First-principles data

Calculations on a (10-10) slab of Ba₂MgSn₆ [P-3m1] (18.0 Å film) with DFT (PBEsol) yield a surface energy of 0.48 J/m2.
With r2SCAN meta-GGA, we obtain for a (110) slab of VMn₂Ga [Fm-3m] (4.1 Å film) (remark: doubtful) a surface energy of 1.72 J/m2.
With HISS, we obtain for a (11-20) slab of Ba₂Pd₆CuP [R-3m] (10.2 Å film) (remark: doubtful: it includes the strain energy of another functional's geometry) a surface energy of 0.78 J/m2.
With WC, we obtain for the (010) surface of MgZnO2 [Pmc21] (11.2 Å film) (remark: doubtful: it includes the strain energy of another functional's geometry) a surface energy of 1.44 J/m2.
Calculations on the (001) surface of NiZnAs [P4/nmm] (16.6 Å film) with OFR2 (remark: doubtful: it includes the strain energy of another functional's geometry) yield a surface energy of 1.01 J/m2.
With r2SCAN meta-GGA, we obtain for a (001) slab of VPtB [Cmcm] (5.8 Å film) a surface energy of 2.80 J/m2.
Calculations on a (11-20) slab of MgZn₂N₂ [P-3m1] (9.9 Å film) with r2SCAN meta-GGA yield a surface energy of 1.68 J/m2.
With r2SCAN meta-GGA, we obtain for a (111) slab of Ni₂B [Fm-3m] (8.3 Å film) a surface energy of 1.94 J/m2.